DFT results

| formula | space group | system | theory | remark | result |
|---|---|---|---|---|---|
| AsCdCs2MgSb | I212121 | - | PET-OMat-S (machine-learned potential) | - | compression modulus 16 GPa |
| CeCuOS | P4/nmm | neutral oxygen monovacancy, vs. pure elements, 32 atoms/cell | SevenNet-l3i5 (machine-learned potential) | - | formation energy E_f 6.12 eV |
| Ga2PdSc3 (101) surface | P4/mmm | d_slab = 9.4 Å | PBEsol | - | work function φ 3.64 eV |
| Ge2Ni6Si2Ti | Amm2 | - | PBEsol | - | V/N 12.1 A^3/atom |
| GeNiO3 (0001) surface | R-3 | d_slab = 18.2 Å | vdW-DF-cx | - | maximum atom-resolved spin moment 1.573 Bohr magnetons |
| MAX-phase CGaTa2 | - | bismuth-on-tantalum substitution, site fraction 1/16 | HSE06 | - | substitution energy 5.78 eV |
| Ni2Sb2Y (100) surface | P4/nmm | d_slab = 6.5 Å | HSE06 | doubtful | density of states within about 0.2 eV of the Fermi energy 0.328 states/eV per atom |
| Ag6SrZn6 | C2/m | aluminum-on-zinc substitution (site 1 of 2), site fraction 1/12 | MACE-MPA-0 (machine-learned potential) | - | substitution energy -0.04 eV |
| β-V2O5 | P21/m | Ag substituting for V (4-fold site), 1 in 8 | vdW-DF2 | doubtful: it includes the strain energy of another functional's geometry | substitution energy 10.09 eV |
| CrO8Rb3 | I-42m | molybdenum-on-chromium substitution, site fraction 1/4 | PBEsol+DMFT | - | largest local d moment surviving at long times in the paramagnet 1.114 Bohr magnetons; largest instantaneous d-shell magnetic moment 1.824 Bohr magnetons |
| Cr2Rh3Zn (110) surface | P4/mmm | d_slab = 4.2 Å | PBEsol+DMFT | - | largest local d moment surviving at long times in the paramagnet 3.234 Bohr magnetons; largest instantaneous d-shell magnetic moment 3.557 Bohr magnetons |
| FePt2Ta | I4/mmm | neutral tantalum monovacancy, vs. pure elements, 36 atoms/cell | PET-OMat-S (machine-learned potential) | - | formation energy E_f 2.90 eV |
| Al3In3N4P2 | P1 | germanium-on-phosphorus substitution (next to 4 Al), site fraction 1/4 | PBEsol | doubtful | net spin magnetic moment per cell 0.190 Bohr magnetons; maximum atom-resolved spin moment 0.062 Bohr magnetons |
| spinel Mg2O4V | - | palladium-on-magnesium substitution, site fraction 1/16 | PBEsol+U | - | density of states within about 0.4 eV of the Fermi energy 0.180 states/eV per atom; degree of spin polarisation around EF 84.16 %; net spin magnetic moment per cell 6 Bohr magnetons; maximum atom-resolved spin moment 1.246 Bohr magnetons |
| Hf3Rh2Zr | P4mm | vanadium-on-hafnium substitution (next to 5 Hf, 4 Rh and 4 Zr), site fraction 1/12 | HSE06 | - | substitution energy 1.00 eV |
| As3Ga2In3Sb2 | Imm2 | - | PBEsol | - | Debye temperature from elastic wave velocities 234.4 K |
| AgMgSrZn | R3m | - | PBEsol | - | Debye temperature from elastic wave velocities 219.9 K |
| Y2Cr2C3 | C2/m | N substituting for C (3-fold site), 1 in 12 | AM05 | - | density of states within about 0.4 eV of the Fermi energy 0.624 states/eV per atom |
| H2InO5P | P-1 | - | HISS | - | calculated min. direct gap 6.832 eV |
| CuAgGa2Se4 | I-4 | - | r²SCAN | - | V/N 23.3 A^3/atom |
| MoSi2-type AlAu2 (100) surface | - | d_slab = 6.7 Å | r²SCAN | - | surface energy γ 1.28 J m⁻² |
| Au8Cu2Mn | - | (110)-cut slab, roughly 8 angstroms thick, using the ordered phase's crystallographic axes, outermost gold atoms replaced by silver | r²SCAN | - | net spin moment 0.41 μ_B/atom |
| CaZnGe | P63/mmc | (11-20) surface, 8.5 Å film | PBEsol | - | surface energy γ 1.14 J m⁻² |
| Y2Ni2Ga | Immm | - | r²SCAN | - | density of states within about 0.4 eV of the Fermi energy 0.702 states/eV per atom |